Simulation summary

According to HSE06 on r²SCAN geometries, a Ga atom (bonded to 5 O; 3.90 Å from the defect) at an O vacancy (charge 0; the missing O was bonded to 2 Ga and 1 Zn; nearest metals Ga at 1.4 Å, Ga at 1.5 Å, Zn at 2.8 Å, In at 2.9 Å and In at 3.4 Å) in a-InGaZnO4 (remark: such values missed their lab check; a learned potential made the glass; includes a lasting rearrangement of the glass) has a ⁷¹Ga quadrupolar coupling constant C_Q of -16.6 MHz.